DFT results

With r²SCAN+U, we obtain for the (101) MoTaCa2O6 surface (P2_1/m) a surface energy per unit area of 1.51 J/m^2.

Calculations on Al3Y2Si4 (Cmce) with DFT (r2SCAN) yield a density of 3.76 g/cm^3, an energy relative to competing phases of 74 meV atom⁻¹, a cohesive energy per atom of 4.57 eV atom⁻¹ and a D(EF) of 0.27 per eV per atom.